DFT results

Within r2SCAN, CoSi<sub>2</sub> (cobalt disilicide) [Fm-3m, cubic] (fluorite, under uniaxial compressive stress in the [111] direction) (remark: past the first instability in r2SCAN) is found to have an elastic strain energy per atom under a compressive strain of 8% of 79.6 meV/atom, an elastic strain energy per atom under a compressive strain of 10% of 129.5 meV/atom, an elastic strain energy per atom under a compressive strain of 12% of 194.0 meV/atom, an elastic strain energy per atom under a compressive strain of 14% of 275.3 meV/atom, an elastic strain energy per atom under a compressive strain of 16% of 374.8 meV/atom and an elastic strain energy per atom under a compressive strain of 18% of 491.4 meV/atom. Within r2SCAN, ordered Si-for-Ge substitution (1 per 2 Ge sites) in Ge (germanium) [Fd-3m, cubic] (charge-neutral GeSi cell with F-43m symmetry, under [111] uniaxial tensile stress, remaining stresses zero) is found to have a strain energy at 15% tensile strain of 207.5 meV/atom, a strain energy at 17.5% tensile strain of 265.1 meV/atom, a strain energy at 20% tensile strain of 323.2 meV/atom and a strain energy at 22.5% tensile strain of 379.0 meV/atom. Within r2SCAN, an ordered alloy with Ge on 1 of 8 Si sites in Si [Fd-3m] (neutral Si7Ge cell of symmetry P-43m, in tension along [111], other stresses relaxed) is found to have a strain energy at 15% tensile strain of 218.5 meV/atom, a strain energy at 17.5% tensile strain of 281.1 meV/atom, a strain energy at 18.8% tensile strain of 314.2 meV/atom, a strain energy at 20% tensile strain of 344.4 meV/atom, a strain energy at 21.2% tensile strain of 375.6 meV/atom and a strain energy at 22.5% tensile strain of 406.1 meV/atom. Within r2SCAN, MoSi2 [I4/mmm] (C11b structure, in shear on (011) along [100], other stresses relaxed) (remark: past the first instability in r2SCAN) is found to have an energy increase ΔE relative to the unsheared crystal at 17.5% shear strain of 235.5 meV/atom, an energy increase ΔE relative to the unsheared crystal at 19.2% shear strain of 275.5 meV/atom and an energy increase ΔE relative to the unsheared crystal at 21% shear strain of 313.1 meV/atom. Within r2SCAN, SiC (carborundum) [P6<sub>3</sub>mc, hexagonal] (4H polytype, pure shear stress on the (10-10) plane in the [0001] direction) is found to have an energy increase ΔE relative to the unsheared crystal at 21% shear strain of 233.6 meV/atom, an energy increase ΔE relative to the unsheared crystal at 24.5% shear strain of 310.6 meV/atom, an energy increase ΔE relative to the unsheared crystal at 28% shear strain of 393.5 meV/atom and an energy increase ΔE relative to the unsheared crystal at 29.8% shear strain of 435.4 meV/atom. Ru (elemental ruthenium) [P6<sub>3</sub>/mmc, hexagonal] (shear plane (10-10), shear direction [-12-10], remaining stresses zero) was studied in r2SCAN, where its energy increase ΔE relative to the unsheared crystal at 1.4% shear strain equals 1.7 meV/atom, its energy increase ΔE relative to the unsheared crystal at 3.5% shear strain equals 10.4 meV/atom, its energy increase ΔE relative to the unsheared crystal at 7% shear strain equals 41.0 meV/atom and its energy increase ΔE relative to the unsheared crystal at 10.5% shear strain equals 89.3 meV/atom. Al<sub>3</sub>Ru<sub>2</sub> [I4/mmm, tetragonal] (structure type Os<sub>2</sub>Al<sub>3</sub>, tensile axis ∥ [001], other σ<sub>ij</sub> = 0) was studied in r2SCAN, where its strain energy at 15% tensile strain equals 136.9 meV/atom, its strain energy at 16.2% tensile strain equals 152.7 meV/atom, its strain energy at 17.5% tensile strain equals 171.4 meV/atom and its strain energy at 20% tensile strain equals 204.8 meV/atom. AlN (aluminium nitride) [P6<sub>3</sub>mc, hexagonal] (wurtzite, (11-20)[0001] shear, all other stress components relaxed) was studied in r2SCAN, where its energy increase ΔE relative to the unsheared crystal at 21% shear strain equals 170.4 meV/atom and its energy increase ΔE relative to the unsheared crystal at 24.5% shear strain equals 227.2 meV/atom. An ordered alloy with Si on 1 of 8 Ga sites in GaAs [F-43m] (neutral Ga7SiAs8 cell of symmetry F-43m, in tension along [111], other stresses relaxed) was studied in r2SCAN, where its strain energy at 15% tensile strain equals 134.3 meV/atom, its strain energy at 17.5% tensile strain equals 174.3 meV/atom, its strain energy at 18.8% tensile strain equals 194.5 meV/atom and its strain energy at 20% tensile strain equals 213.6 meV/atom. Within r2SCAN, CaF<sub>2</sub> (calcium difluoride) [Fm-3m, cubic] (C1 fluorite lattice, fully relaxed shear along [100] on the (001) plane) is found to have an energy increase ΔE relative to the unsheared crystal at 1.4% shear strain of 0.3 meV/atom, an energy increase ΔE relative to the unsheared crystal at 3.5% shear strain of 1.8 meV/atom, an energy increase ΔE relative to the unsheared crystal at 7% shear strain of 7.2 meV/atom, an energy increase ΔE relative to the unsheared crystal at 10.5% shear strain of 16.3 meV/atom, an energy increase ΔE relative to the unsheared crystal at 14% shear strain of 29.0 meV/atom and an energy increase ΔE relative to the unsheared crystal at 17.5% shear strain of 45.2 meV/atom. C (carbon) [Fd-3m, cubic] (compressive loading in the [110] direction, uniaxial stress state) was studied in r2SCAN, where its elastic strain energy per atom under a compressive strain of 22.8% equals 1791.6 meV/atom, its elastic strain energy per atom under a compressive strain of 24% equals 2002.2 meV/atom, its elastic strain energy per atom under a compressive strain of 24.5% equals 2091.0 meV/atom, its elastic strain energy per atom under a compressive strain of 25% equals 2175.0 meV/atom and its elastic strain energy per atom under a compressive strain of 26% equals 2310.5 meV/atom. MgO [Fm-3m] (in tension along [100], other stresses relaxed) was studied in r2SCAN, where its strain energy at 1% tensile strain equals 0.8 meV/atom, its strain energy at 2.5% tensile strain equals 4.4 meV/atom, its strain energy at 5% tensile strain equals 16.0 meV/atom, its strain energy at 7.5% tensile strain equals 32.4 meV/atom and its strain energy at 10% tensile strain equals 52.1 meV/atom. Within r2SCAN, HfO<sub>2</sub> (hafnium(IV) oxide) [P2<sub>1</sub>/c, monoclinic] (monoclinic baddeleyite, a < b < c, β = 100°, under (001) biaxial tension with equal in-plane strains and zero out-of-plane normal stress) is found to have a strain energy at 6% biaxial strain of 101.5 meV/atom. Within r2SCAN, NiSi (nickel monosilicide) [Pnma, orthorhombic] (structure type MnP, b < a < c, biaxial tension with ε<sub>xx</sub> = ε<sub>yy</sub> and σ<sub>zz</sub> = 0, z ⊥ (100)) is found to have a strain energy at 7% biaxial strain of 82.1 meV/atom, a strain energy at 7.2% biaxial strain of 86.7 meV/atom, a strain energy at 7.5% biaxial strain of 91.1 meV/atom and a strain energy at 8% biaxial strain of 99.2 meV/atom. TiSi<sub>2</sub> (titanium disilicide) [Fddd, orthorhombic] (C54 structure, axes b < a < c, in compression along [010], other stresses relaxed) was studied in r2SCAN, where its elastic strain energy per atom under a compressive strain of 0.8% equals 0.9 meV/atom, its elastic strain energy per atom under a compressive strain of 2% equals 5.8 meV/atom, its elastic strain energy per atom under a compressive strain of 4% equals 24.5 meV/atom, its elastic strain energy per atom under a compressive strain of 6% equals 57.6 meV/atom, its elastic strain energy per atom under a compressive strain of 8% equals 106.7 meV/atom and its elastic strain energy per atom under a compressive strain of 10% equals 172.4 meV/atom. BN (boron nitride) [P6<sub>3</sub>/mmc, hexagonal] (layered hexagonal structure, in tension along [0001], other stresses relaxed) was studied in r2SCAN+rVV10, where its strain energy at 1% tensile strain equals 0.1 meV/atom, its strain energy at 2.5% tensile strain equals 0.6 meV/atom, its strain energy at 5% tensile strain equals 2.1 meV/atom, its strain energy at 7.5% tensile strain equals 4.3 meV/atom, its strain energy at 10% tensile strain equals 6.9 meV/atom and its strain energy at 12.5% tensile strain equals 9.8 meV/atom.